[r²SCAN on HSE06 geometries] 4H-SiC (space group P63mc), vacancy of C next to a vacancy of C, 4H polytype, charge -1, spin 1/2, on the quasi-cubic site of C and the quasi-cubic site of C, about C1 symmetry, nucleus: Si with 4 C at 1.88 to 1.89 Å, 3.05 Å from the atom with the most spin: integrated spin magnetization in the atom's Voronoi volume = 0.018 electrons
[PBEsol on HSE06 geometries] diamond cubic Si (space group Fd-3m), interstitial Tc, charge -1, spin 1, about Td symmetry, nucleus: Si with 4 Si at 2.35 to 2.36 Å, 8.17 Å from the atom with the most spin, mean of 12 alike (remark: sensitive to the k-mesh): integrated spin magnetization in the atom's Voronoi volume = 0.007 electrons
[DD-PBE0 on HSE06 geometries] beta-Si3N4, substitutional Zr on the Si site (Zr_{Si}), charge -1, spin 1/2, about Cs symmetry, nucleus: Si with 4 N at 1.67 to 1.76 Å, 2.93 Å from the atom with the most spin, mean of 2 alike: integrated spin magnetization in the atom's Voronoi volume = 0.075 electrons
[PBEsol on HSE06 geometries] HfO2 (space group Pca21), Al on Hf's site, charge 0, spin 1/2, about C1 symmetry, nucleus: Hf with 7 O at 2.04 to 2.27 Å, 3.69 Å from the atom with the most spin (remark: a lower, rearranged state exists; the electron may be partly the host's own): integrated spin magnetization in the atom's Voronoi volume = -0.001 electrons
[r²SCAN on HSE06 geometries] α-quartz SiO2 (space group P3221, #154), substitutional Be on the Si site (Be_{Si}), charge -1, spin 1/2, about C1 symmetry, nucleus: Si with 4 O at 1.61 to 1.62 Å, 4.25 Å from the atom with the most spin: integrated spin magnetization in the atom's Voronoi volume = 0.001 electrons
[r²SCAN on HSE06 geometries] tetragonal rutile SnO2, vacancy-vacancy pair (V_{Sn}–V_{O}), charge -1, spin 1/2, about C1 symmetry, nucleus: Sn with 6 O at 2.02 to 2.08 Å, 2.07 Å from the atom with the most spin: integrated spin magnetization in the atom's Voronoi volume = -0.007 electrons